Computed values

Calculations on vanadium incorporated on the Ta sublattice in TaTiC2 (R-3m) (1 in 7) with rev-vdW-DF2 (remark: doubtful: it includes the strain energy of another functional's geometry) yield a substitution energy of 0.66 eV.
Calculations on Ca incorporated on the La sublattice in Ru3LaSi2 (P6/mmm) (1 in 6) with RPBE (remark: doubtful: it includes the strain energy of another functional's geometry) yield a substitution energy of 0.48 eV.